Calculated properties

We ran r2SCAN+rVV10 on NaNi2AlO6 (P2/c) and found that its calculated minimum direct band gap is 1.97 eV.
When monoclinic Sr2CaN6 (C2/m) is calculated with PBE, the total magnetic moment per atom is 0.00 Bohr magnetons per atom.
When tetragonal YPd2Ge2 (I4/mmm) is calculated with r2SCAN, the average volume per atom is 18.2 Å³ per atom.
As measured, LuPO4 (I41/amd) has a band gap of 8.3 eV and a density of 6.53 g/cm³. We ran PBE0 on zircon-type LuPO4 (I41/amd) and found that its calculated minimum direct band gap is 8.75 eV, its ρ_calc is 6.47 g/cm3 and its signed distance to the hull of all other phases (positive above) is -172 meV atom⁻¹.